Simulation summary

monoclinic gallium sesquioxide, Mg at the Ga position adjacent to S at the O position (MgGa–SO), +1 charge state, on the gallium site coordinated by 6 O at 1.94 to 2.07 Å and the oxygen site coordinated by 3 Ga at 1.84 to 1.94 Å by r2SCAN meta-GGA (remark: such values missed their lab check, which had only other elements) -> initial-state Ga 2p binding-energy shift from the perfect crystal (one atom 5.6 Å from the defect's centre) 0.84 eV